Simulation summary

Compound	Symmetry	Theory	Result
Ti4Ru3Ir	Pmmm	DFT-r2SCAN	closest Ti–Ru contact distance 2.63 Å; closest Ti–Ir contact distance 2.66 Å
MgNi2Si	Pnma	DFT-r2SCAN	closest Ni–Si contact distance 2.28 Å; closest Mg–Si contact distance 2.65 Å
Ba2ThZrS6	P21/c	r²SCAN+rVV10	closest Zr–S contact distance 2.55 Å; closest Th–S contact distance 2.74 Å; closest Ba–S contact distance 3.16 Å
CaScAgAu	F-43m	DFT-r2SCAN	closest Ca–Au contact distance 3.03 Å; closest Sc–Ag contact distance 3.03 Å
CaCl2·4H2O	P-1	r²SCAN+rVV10	closest O–H contact distance 0.98 Å; closest H–Cl contact distance 2.14 Å; closest Ca–O contact distance 2.34 Å
MgAgAuZn2	Cmcm	DFT-r2SCAN	nearest-neighbour Zn–Zn distance 2.54 Å; closest Ag–Zn contact distance 2.68 Å; closest Au–Zn contact distance 2.69 Å; closest Mg–Au contact distance 2.88 Å
K2ScCl5	Pnma	r²SCAN+rVV10	closest Sc–Cl contact distance 2.39 Å; closest K–Cl contact distance 3.05 Å
V3SeI3Br4	P1	r²SCAN+U+rVV10	closest V–Se contact distance 2.45 Å; closest V–Br contact distance 2.54 Å; closest V–I contact distance 2.72 Å